Q: What does r2SCAN give for TiFeGe (space group Pnma)?
A: The max. atomic moment is 2.49 μ_B, the saturation magnetization is 0.55 T, the absolute spin polarisation at the Fermi level is 43 % and the energy of the lowest non-ferromagnetic order relative to the ferromagnetic state is 44 meV per magnetic atom.

Q: What does r2SCAN give for Ti2CsAs2O (space group I4/mcm) (remark: the magnetic order is undecided)?
A: The max. atomic moment is 0.10 μ_B, the saturation magnetization is 0.03 T, the absolute spin polarisation at the Fermi level is 32 % and the energy of the lowest non-ferromagnetic order relative to the ferromagnetic state is 1 meV per magnetic atom.